Computed values

* hydroxyl-covered (-111) face of monoclinic-phase HfO₂ with 2.3 singly coordinated and 2.3 bridging OH species per nm², reaction MoO2Cl2 → MoO2Cl* + Cl* at a full inhibitor layer of butanethiol (bound by BuSH + OH* → C4H9S* + H2O; 3.8 per nm²), lateral cell area: 1.31 nm²: rev-vdW-DF2//r2SCAN+rVV10 (remark: not checked against measurements; the top may be a constrained point on the way into the layer; the top of the way in, as none of the reaction's own was located) transition-state energy referenced to the reactants at infinite separation -0.26 eV